Simulation summary

hafnium mononitride in Fm-3m, no. 225, Si impurity, chemical potentials bounded by the elemental phases or spontaneous vacancy formation, competing compounds not considered by r2SCAN (remark: this method missed its lab check) -> equilibrium activation energy of diffusion by Hf vacancies, from its most stable site (Hf-rich) 6.50 eV, equilibrium activation energy of diffusion by N vacancies, from its most stable site (Hf-rich) 3.29 eV, equilibrium activation energy of diffusion by Hf vacancies, from its most stable site (N-rich) 3.84 eV, equilibrium activation energy of diffusion by N vacancies, from its most stable site (N-rich) 4.17 eV